{"formula": "BaSrBi2O5", "sg": "No. 62", "xc": "MACE-MPA-0 (machine-learned potential)", "mixing enthalpy with respect to Pnma Sr2Bi2O5 and Pnma Ba2Bi2O5 [meV/atom]": -3.145}